Simulation summary

Task: estimate the HSE06 result for Cl on O's site next to Si on Zr's site in monoclinic ZrO2 (P21/c) (charge 0, spin 1/2, on the O site with 3 Zr at a mean 2.09 Å, about C1 symmetry, nucleus: Zr with 6 O at 2.11 to 2.30 Å and 1 Cl at 2.54 Å, with the most spin) (remark: hardly checked against measurements for such a metal; this charge is never the stable one; much of the isotropic part may be the PAW potential's error; the isotropic part is numerically unsure by about 3 MHz; the orbital term is left out, and may be large; the isotropic part lacks core polarization).
Answer: isotropic hyperfine parameter a for zirconium-91 51.8 MHz

Q: What does HSE06 give for La on Zr's site next to La on Zr's site in HfZrO4 (Pc) (polar orthorhombic phase, Hf and Zr in alternate (001) planes, charge -1, spin 1/2, about C1 symmetry, nucleus: Zr with 7 O at 2.02 to 2.28 Å, 2.12 Å from the atom with the most spin) (remark: this charge is never the stable one; the isotropic part is numerically unsure by about 3 MHz; the isotropic part lacks core polarization)?
A: The isotropic hyperfine parameter a for zirconium-91 is 15.7 MHz.